Simulation summary

compound & symmetry & system & method & remark & result \\
\hline
Th2Ag & - & (101) film, about 9 Å thick & LDA & - & WF 3.61 eV \\
C1 Hf1 N2 Ti2 & I4/mmm & - & PBEsol & - & density of states within about 0.2 eV of the Fermi energy 0.365 states/eV per atom \\
B2 LiHg & - & - & PBEsol & - & density of states within about 0.4 eV of the Fermi energy 0.312 states/eV per atom \\
HfZrC2 & P4/mmm & (110) surface, 4.6 Å film & rev-vdW-DF2 & doubtful & density of states within about 0.2 eV of the Fermi energy 0.073 states/eV per atom \\
indium aluminum antimonide InAl₂Sb₃ & P1 & Al_In⁰ defect (site 2 of 2), 24-atom cell, from the pure elements & r²SCAN & - & formation enthalpy -0.05 eV \\
iron palladium silicide FePdSi₂ & P2₁ & (001) slab, 9.3 Å film & optB86b-vdW & doubtful: it includes the strain energy of another functional's geometry & surface energy 1.92 J m⁻² \\
calcium magnesium oxide CaMgO₄ & P2₁/c & (001) slab, 10.3 Å film & PBEsol & - & surface energy 0.68 J m⁻² \\
iridium ditelluride(010) surface & C2/m & 4.0 Å film & PBEsol & - & density of states within about 0.2 eV of the Fermi energy 0.632 states/eV per atom \\
alpha-quartz GeO2 & P3121 & (0001) surface, 7.5 Å film & HSE06 & - & EA 4.84 eV \\
ordered Sc₀.₅In₀.₅N & P4/mmm & - & PBE & - & calculated density 6.334 g/cm^3; mean distance to the closest neighbouring atom 2.299 Å; Sc–neighbour distance averaged over the 6 closest atoms 2.309 Å; In–neighbour distance averaged over the 6 closest atoms 2.309 Å \\
HfZr2Ni3Sn3 & Imm2 & - & PBEsol & - & direction-averaged hole mass mh (harmonic mean) 0.612 m0 \\
Nb₂Mo₃ intermetallic & C2/m & (100) slab, 6.5 Å film & PBEsol & - & density of states within about 0.2 eV of the Fermi energy 1.171 states/eV per atom \\
YTaGa6 & I4mm & (100) surface, 10.0 Å film & r²SCAN & - & density of states within about 0.2 eV of the Fermi energy 0.388 states/eV per atom \\
scandium aluminum nitride Sc₂AlN₃ & P2/m & C_N defect (site 2 of 4), 16.7% C & PBE & doubtful & total magnetic moment per cell 0.082 μB; largest atomic spin magnetic moment 0.024 μB \\
Ge1 Se1 Sn1 Te1(112̄0) surface & R3m & 6.3 Å film & HSE06@PBE & - & IP 5.02 eV \\
rhodium germanide & Pnma & V_Ge⁰ defect, 32-atom cell & r²SCAN & - & density of states within about 0.4 eV of the Fermi energy 0.474 states/eV per atom \\
C3 Hf4 N1(112̄0) surface & R3̄m & 4.9 Å film & PBE & - & density of states within about 0.2 eV of the Fermi energy 0.467 states/eV per atom \\
S1 Se1 Sn1 & P3m1 & P_Se defect (site 2 of 3), 1 in 12 & LDA & - & calculated ε(lowest unoccupied) − ε(highest occupied) 0.000 eV \\
beta-sodium disulfide & - & - & PBE & - & calculated Eg^dir 1.285 eV \\
Si3GeC2O2S2 & P1 & - & PBE & - & Si–neighbour distance averaged over the 2 closest atoms 1.722 Å \\
C1 Ge3 Si4 & Cm & - & PBEsol & - & density of states within about 0.4 eV of the Fermi energy 0.139 states/eV per atom; ΔE_mix vs. P63mc SiGe and P63mc SiC 282.4 meV atom⁻¹ \\
lutetium lanthanum boride LuLaB₈ & Pmc2₁ & - & PBEsol & - & volume per atom 10.3 Å^3/atom \\
cesium rubidium titanium fluoride CsRbTiF₆ & P3m1 & - & PBEsol & without LO-TO splitting & highest phonon wavenumber at q = 0 (without LO–TO splitting) 580 cm-1 \\
TaW₂ intermetallic & - & (101̄0) slab, about 8 Å thick ({211} on the underlying cubic axes) & LDA (VWN) & - & density of states within about 0.2 eV of the Fermi energy 0.998 states/eV per atom \\
WSeTe & P63mc & neutral Te interstitial, 24-atom cell, from the pure elements & PET-MAD-S 1.6+D3(BJ) (machine-learned potential) & doubtful: the cell, or its vacuum, may be too small for this result & formation enthalpy 3.76 eV \\
ordered Hf₀.₅Ti₀.₅Si(112̄0) surface & R3̄m & 5.7 Å film & PBEsol & - & surface energy 2.22 J m⁻² \\
VMoS2Se2 & P3m1 & neutral Mo vacancy, 24-atom cell & PBE+D3(BJ) & - & density of states within about 0.4 eV of the Fermi energy 0.576 states/eV per atom; spin polarisation near the Fermi level -7.75 %; total magnetic moment per cell 2.986 μB; largest atomic spin magnetic moment 0.698 μB \\
hafnium zinc mercury oxide Hf₂ZnHgO₆ & R3 & - & PBEsol & - & calculated density 9.634 g/cm^3; mean distance to the closest neighbouring atom 2.049 Å; lattice parameter a 5.416 Å; unit cell dimension c 14.64 Å; Zn–neighbour distance averaged over the 3 closest atoms 2.047 Å; Hg–neighbour distance averaged over the 3 closest atoms 2.203 Å \\
Cd1 O2 S2 Zn3 & Amm2 & - & r2SCAN+D3(BJ) & - & enthalpy of formation -1.18 eV per atom \\
Cu₄InAu₃Sn₄ intermetallic & P4mm & Cd_Au defect (site 3 of 3), 1 in 6 & PBEsol & doubtful: it includes the strain energy of another functional's geometry & energy of substitution 0.40 eV \\
4H-BaSrMn₂O₆ & - & V_Ba⁰ defect, 40-atom cell & AM05 & not the ground state & total magnetic moment per cell 22 μB; largest atomic spin magnetic moment 2.518 μB \\
ordered Cd₀.₅Hg₀.₅Te & P4̄m2 & - & LDA (VWN) & doubtful: it includes the strain energy of another functional's geometry & ΔE_mix vs. F4̄3m HgTe and F4̄3m CdTe 4.630 meV atom⁻¹ \\